{"compound": "Gd4 O9 Sr3", "space_group": "R3", "system": "neutral vacancy on the Gd sublattice (V_{Gd}) (site 4 of 4), 32 atoms/cell", "method": "r²SCAN", "cell spin magnetic moment [μ_B]": 46, "max. atomic spin moment m_s [μ_B]": 6.761}
{"compound": "Mo2 Re1 Te8 V1", "space_group": "Imm2", "system": "neutral antisite Re on the Mo sublattice (Re_{Mo}), 24 atoms/cell", "method": "r²SCAN+rVV10", "remark": "doubtful", "cell spin magnetic moment [μ_B]": 0.250, "max. atomic spin moment m_s [μ_B]": 1.098}
{"compound": "H6 K1 Ru1 Y1", "space_group": "F-43m", "system": "substitutional Sr impurity at the K site (Sr_{K}), sublattice concentration 1/8", "method": "MS-B86bl", "remark": "doubtful: the moment doesn't fit the electron count, so bands are partly filled on this k-mesh", "cell spin magnetic moment [μ_B]": 0.778, "max. atomic spin moment m_s [μ_B]": 0.051}
{"compound": "As1 Fe1 K1", "space_group": "P4/nmm", "system": "substitutional Co impurity at the Fe site (Co_{Fe}), sublattice concentration 1/8", "method": "GGA-PBEsol", "remark": "doubtful", "cell spin magnetic moment [μ_B]": 0.034, "max. atomic spin moment m_s [μ_B]": 0.148}